Computed values

Q: What does r2SCAN give for La$_{4}$MgTi$_{3}$O$_{12}$ [#2]?
A: The net magnetization is 0.1 μB/atom.

Q: What does strained cells' stresses (r²SCAN) give for Cu$_{2}$ZnGeTe$_{2}$S$_{2}$ [#1] (temperature: 300, bands: hse06, carriers: electrons, doping: 19)?
A: The longitudinal elastic stiffness given to AMSET is 108 GPa.

Q: What does r2SCAN give for CaCd2O3 [Immm] (temperature: 900, carriers: holes, doping: 19)?
A: The AMSET hole mobility along the second-best axis at 900 K is 1 cm²/(V s), the fraction of hole scattering due to polar phonons in the pure crystal at 900 K is 98 %, the Fröhlich scattering rate for holes in the pristine material at 900 K is 806.1 per ps, the hole mobility at p = 10¹⁹ cm⁻³ and 900 K (AMSET) is 1 cm²/(V s), the p-type conductivity at p = 10¹⁹ cm⁻³ and 900 K (AMSET) is 2 S/cm and the p-type PF_max (AMSET, best axis, 900 K) is 22.0 μW/(cm K²).

Q: What does r2SCAN give for TaRuSi [Ima2]?
A: The mass density is 11.82 g/cc, the energy relative to competing phases is 28 meV per atom, the E$_{coh}$ is 6.99 eV/atom and the N(E$_{F}$) is 0.58 per eV per atom.

Task: estimate the DD-r²SCANH with spin-orbit coupling result for CuMg$_{2}$InS$_{4}$ [#121].
Answer: calculated bandgap 2.8 eV

Task: estimate the r²SCAN+rVV10 result for BiOS(201) surface [#64] (remark: perhaps lowered by a distortion).
Answer: specific surface energy 0.6 J/m^2

Task: estimate the HSE06 result for Cs$_{2}$LiTaTe$_{4}$ [#70].
Answer: calculated smallest valence-to-conduction band separation at the same k-point 2.08 eV

Q: What does r2SCAN give for ScCo3C [Pm-3m]?
A: The shear modulus of elasticity is 92 GPa and the tensile modulus is 234 GPa.

Task: estimate the HISS result for Mg$_{2}$Cd$_{3}$TeS$_{4}$ [#119].
Answer: HISS-predicted energy gap 2.07 eV and calculated HISS minimum direct gap minus fundamental gap 0.16 eV

Task: estimate the PBEsol result for BaPtAs [#198].
Answer: resistivity of a square wire of width 8 nm at 300 K 226.4 uOhm cm

Q: What does r²SCAN+D4 give for Tb$_{2}$NCl$_{2}$ [#164]?
A: The bulk elastic modulus is 42 GPa.

Q: What does HSE06 give for Cs$_{2}$SiB$_{4}$O$_{9}$ [#5]?
A: The calculated bandgap is 6.4 eV.

Task: estimate the r²SCAN, from the optical spectrum result for Ba$_{2}$ScAs$_{2}$ [#72].
Answer: Drude plasma energy ħω_p 1.45 eV

Q: What does PBEsol give for HgSnAs$_{2}$ [#122] (temperature: 300, grain: 20) (remark: without scattering by electrons)?
A: The lattice thermal conductivity along the most conductive direction at 300 K from the Boltzmann transport equation with PBEsol is 1.44 W m⁻¹ K⁻¹, the directionally averaged isotopically pure lattice thermal conductivity κ$_{lat}$ at 300 K from the Boltzmann transport equation with the PBEsol functional is 1.43 W m⁻¹ K⁻¹, the PBEsol lattice thermal conductivity κ$_{a}$ at T = 300 K from the Peierls–Boltzmann equation is 1.44 W m⁻¹ K⁻¹, the BTE-calculated LTC parallel to the b axis at 300 K using the PBEsol functional is 1.44 W m⁻¹ K⁻¹ and the κ$_{L}$ along the c axis at 300 K from the phonon BTE with PBEsol is 1.40 W m⁻¹ K⁻¹.

Q: What does r2SCAN give for EuEr$_{2}$S$_{4}$ [#62] (remark: 4f moments left out; the magnetic order is undecided)?
A: The net magnetization is 0.0 μB/atom.

Task: estimate the r²SCAN+rVV10 result for K$_{2}$BaBi$_{3}$O$_{9}$ [#164].
Answer: bulk elastic modulus 126 GPa

Task: estimate the isotropic Eliashberg theory in r²SCAN result for Mg$_{2}$TiN$_{2}$ [#164].
Answer: isotropic Eliashberg T$_{c}$ 0.3 K

Task: estimate the r2SCAN result for orthorhombic dicalcium silicide [#62].
Answer: absolute ratio of negative- to positive-Grüneisen mode contributions to thermal expansion at 300 K, calculated with r²SCAN 3 %, fully quasi-harmonic mean linear thermal expansivity at T = 300 K computed with r2SCAN 15.3 ×10⁻⁶ K⁻¹ and Young's modulus × (r2SCAN average linear CTE at 300 K)² 12.7 J/(m³ K²)

Task: estimate the r2SCAN result for Hf$_{2}$TaMn$_{3}$(11$\bar{2}$0) surface [#194].
Answer: specific surface energy 2.3 J/m^2

Task: estimate the r2SCAN result for NaO3 [Imm2].
Answer: ΔH$_{f}$ -0.6 eV/atom

Q: What does r2SCAN give for TaNiAl(311) surface [#38]?
A: The specific surface energy is 2.5 J/m^2.

Q: What does PBEsol give for Mg$_{2}$VRh$_{5}$B$_{2}$ [#127]?
A: The mass density is 8.42 g/cc, the energy relative to competing phases is 15 meV per atom and the N(E$_{F}$) is 0.31 per eV per atom.

Task: estimate the a calculation of effective masses (r²SCAN on HSE06's structure, without spin-orbit coupling) result for BaZnCl4 [Pnna].
Answer: energy separation to the next band at the valence band maximum 0.04 eV

Task: estimate the r²SCAN+U result for monoclinic lithium metavanadate (remark: without LO-TO splitting).
Answer: highest-frequency Γ mode without LO–TO splitting 1007 cm^-1

Task: estimate the r²SCAN+rVV10 result for Sr$_{2}$ZnGe$_{2}$OS$_{6}$ [#113].
Answer: net magnetization 0.0 μB/atom

Q: What does Meep, on r²SCAN give for ZrCu$_{4}$Al$_{2}$ [#139]?
A: The wire-grid polarizer extinction ratio at 248 nm is 23.6 dB and the 248 nm transmittance as a wire-grid polarizer is 47 %.

Task: estimate the DD-r²SCANH with spin-orbit coupling result for AgAuO$_{2}$ [#14].
Answer: minimum direct energy gap less the fundamental gap with the dielectric-dependent hybrid DD-r²SCANH 0.28 eV

Q: What does PBEsol give for the (101) surface of Y4Pd3Al16 [P4/mmm]?
A: The E$_{vac}$ − E$_{F}$ is 4.2 eV.

Q: What does r²SCAN+rVV10 with independent particles and HSE06's gap, at long wavelengths give for Ga2Se5 [I4/m] (gap: HSE06, wavelength: 589, thickness: 500)?
A: The independent-particle refractive index in the long-wavelength limit is 3.17 and the long-wavelength birefringence in the independent-particle approximation is 0.701.

Q: What does r²SCAN+rVV10 give for C$_{4}$H$_{7}$AsO$_{2}$S$_{2}$ [#43]?
A: The mass density is 2.25 g/cc, the energy relative to competing phases is 159 meV per atom and the E$_{coh}$ is 4.21 eV/atom.

Q: What does r²SCAN+D4 give for aluminum arsenite(0001) surface [#148]?
A: The ionisation energy is 6.0 eV.

Task: estimate the HSE06, intrinsic part, bands filled at 300 K result for GaPbBi [#107].
Answer: HSE06 SHC 846 ħ/e S/cm and HSE06 spin Hall conductivity with spin polarization parallel to the spin current 168 ħ/e S/cm